{"compound": "cubic AlK2O6Ta", "space_group": "Fm-3m, No. 225", "system": "-3% uniaxial strain along [001]", "method": "GGA-PBEsol", "N(E) within ~0.2 eV of EF [states/eV per atom]": 0.603, "strain energy [meV atom⁻¹]": 9.665, "axial stress under uniaxial loading (tensile positive) [GPa]": -9.188}
{"compound": "monoclinic CoNbTa2Zr2", "space_group": "C2/m, No. 12", "system": "+2% uniaxial strain along [001]", "method": "GGA-PBEsol", "N(E) within ~0.2 eV of EF [states/eV per atom]": 0.795, "strain energy [meV atom⁻¹]": 3.592, "axial stress under uniaxial loading (tensile positive) [GPa]": 3.153}
{"compound": "hexagonal C2GaOTi4", "space_group": "P-6m2, No. 187", "method": "SG4", "N(E) within ~0.2 eV of EF [states/eV per atom]": 0.366}
{"compound": "tetragonal Fe2Si2Th", "space_group": "I4/mmm, No. 139", "system": "-3.6% uniaxial strain along [100]", "method": "r²SCAN+rVV10", "N(E) within ~0.2 eV of EF [states/eV per atom]": 0.616}